{"compound": "calcium ferrite-type SrIn2O4(101) surface", "method": "r²SCAN", "surface energy per unit area [J m-2]": 1.37}
{"compound": "triclinic LiCu5Mg3Zn4Al4Se16(111) surface", "space_group": "P1, triclinic", "method": "r²SCAN", "surface energy per unit area [J m-2]": 0.47}